Al3Sb3Ti10 (No. 189), neutral Ar_i center, periodic cell with 32 atoms by r²SCAN → maximum displacement of a host atom from its unrelaxed position 0.238 Å
NSc2Y (No. 166) by SevenNet-0 (machine-learned potential) → cell volume per atom 19.5 Å³/atom
CTaTi3 (No. 12), Si_C center, 1 of 6 replaced by HSE06 → substitutional energy 2.85 eV
V6GaN (R-3) by PBEsol → cell volume per atom 12.3 Å³/atom
Cu3Mg2P (No. 194), Ag_Mg center, 1 of 12 replaced by HSE06 → electronic density of states near the Fermi level (within about 0.4 eV) 0.151 states/eV per atom
C4TaTiWZr (No. 8) by PBEsol → incompressibility 305 GPa
Au2LaY3 (No. 123) by PBEsol → elastic tensor component C33 66.21 GPa, elastic tensor component C44 34.47 GPa, Poisson's ratio (Voigt–Reuss–Hill average) 0.281, speed of sound (longitudinal, polycrystalline) 3.277 km/s, transverse elastic wave velocity in the polycrystal 1.810 km/s, elastic Debye temperature θD 202.9 K
HfO4Sn (No. 119), neutral V_O center (next to 1 Hf and 2 Sn), periodic cell with 30 atoms by r²SCAN → avg. 1NN radial relaxation around the defect (+ outward, − inward) -0.089 Å, maximum displacement of a host atom from its unrelaxed position 0.246 Å
PdPt2Si4 (No. 166), Au_Pt center, 1 of 8 replaced by r²SCAN+SOC (remark: doubtful: it includes the strain energy of another functional's geometry) → substitutional energy 1.81 eV
Ba2OFAt (C2/m) by HSE06 → calculated largest gap near EF 3.975 eV, calculated ε(lowest unoccupied) − ε(highest occupied) 3.975 eV
AlAsGa6P6 (No. 160) by r²SCAN → a 3.879 Å, unit cell dimension c 66.51 Å
Lu2Sc2CS3 (Cmmm) by HSE06 (remark: doubtful: it includes the strain energy of another functional's geometry) → formation enthalpy -1.75 eV per atom